First-principles data

monoclinic Sc3Pd7 (space group C2/m), (1 0 0) facet, 7.0 Å film by DFT-HSE06 (remark: doubtful) → average DOS within approximately ±0.2 eV of the Fermi level 0.411 states/eV per atom